Task: estimate the TASK result for N_i near the a-SiO2/a-InGaZnO4 interface (1.8 Å into the amorphous InGaZnO4 from interface 2, bonded to 1 Ga + 2 O at charge +3, bonded to 1 In + 1 O + 1 Si + 1 Zn at charge -1) (remark: one site in one model; shallow levels aren't counted; includes a wider rearrangement of the stack; a more oxidized form may be more stable; its depth differs with its charge).
Answer: stable charge state at the VBM of amorphous InGaZnO4 3 e and q at EF = E_CBM of amorphous InGaZnO4 -1 e